When monoclinic ordered Mo0.5W0.5Se1.75S0.25 (#8) (uniaxial [001] strain of -1.5%, laterally clamped) is calculated with rVV10, the energy relative to the unstrained cell is 2.643 meV/atom and the uniaxial stress, positive in tension is -2.735 GPa.

When tetragonal Hg3SeTe2 (#119) (uniaxial [100] strain of -2.25%, laterally clamped) is calculated with r2SCAN, the energy relative to the unstrained cell is 3.523 meV/atom and the uniaxial stress, positive in tension is -1.535 GPa.

We ran PBEsol on monoclinic ordered CdI1.5Cl1.5 (#5) ((001)-plane biaxial strain: +3%, cell clamped out of plane) and found that its energy relative to the unstrained cell is 1.970 meV/atom and its mean in-plane stress, positive in tension is 0.219 GPa.

We ran PBEsol on tetragonal TiBaO3 (-0.8% biaxial strain parallel to (110)) and found that its energy relative to the unstrained cell is 1.460 meV/atom and its mean in-plane stress, positive in tension is -2.350 GPa.

When TiCoAl (I4mm) (-1.5% uniaxial strain along [001]) is calculated with EAM (force field) (remark: doubtful: it relaxed to a cell whose proportions differ from the given one's by over 8%), the energy relative to the unstrained cell is 0.481 meV/atom and the uniaxial stress, positive in tension is -0.686 GPa.

We ran r2SCAN on zinc-blende CdSe (#216) ((111)-plane biaxial strain: +3%, cell clamped out of plane) and found that its energy relative to the unstrained cell is 16.84 meV/atom and its mean in-plane stress, positive in tension is 3.148 GPa.

When fluorite-type LaH2 (#225) (+3% biaxial strain parallel to (110)) is calculated with PET-OMat-S (machine-learned potential), the energy relative to the unstrained cell is 10.35 meV/atom and the mean in-plane stress, positive in tension is 3.511 GPa.

When cubic RhPdCuAl intermetallic (#216) (+3% biaxial strain parallel to (111)) is calculated with PET-OMAD-S (machine-learned potential), the energy relative to the unstrained cell is 24.19 meV/atom and the mean in-plane stress, positive in tension is 9.460 GPa.

We ran r²SCAN+D3(BJ) on CdI2-type SnSe2 (shear strain of +3% between the [11-20] and [1-100] directions) and found that its energy relative to the unstrained cell is 3.017 meV/atom and its shear stress is 1.225 GPa.

When monoclinic calcium vanadium oxide (CaV2O6) (#12) (-1.5% biaxial strain parallel to (001)) is calculated with PBEsol, the energy relative to the unstrained cell is 1.534 meV/atom and the mean in-plane stress, positive in tension is -1.149 GPa.

When rhombohedral ordered In0.4Al0.6As0.4Sb0.6 (#160) (-4.5% biaxial strain parallel to (0001)) is calculated with LDA, the energy relative to the unstrained cell is 47.68 meV/atom and the mean in-plane stress, positive in tension is -6.414 GPa.

We ran r2SCAN on tetragonal B2PAs (#122) (-0.8% biaxial strain parallel to (100)) and found that its energy relative to the unstrained cell is 1.956 meV/atom and its mean in-plane stress, positive in tension is -3.022 GPa.

When SrInClBr2 (P21/m) (-1.2% biaxial strain in the (001) plane) is calculated with r2SCAN, the energy relative to the unstrained cell is 0.828 meV/atom and the mean in-plane stress, positive in tension is -0.323 GPa.

When tetragonal K2RbH2F (#139) (-0.75% biaxial strain parallel to (001)) is calculated with LAK, the energy relative to the unstrained cell is 0.650 meV/atom and the mean in-plane stress, positive in tension is -0.457 GPa.

When cubic Co7Al intermetallic (#225) (-1.5% [001] uniaxial strain) is calculated with PET-OMat-S (machine-learned potential), the energy relative to the unstrained cell is 0.676 meV/atom and the uniaxial stress, positive in tension is -1.320 GPa.

We ran SevenNet-l3i5 (machine-learned potential) on Li2AlGaI8 (C2) (+1.5% uniaxial strain along [001], other dimensions held) and found that its energy relative to the unstrained cell is 0.192 meV/atom and its uniaxial stress, positive in tension is 0.087 GPa.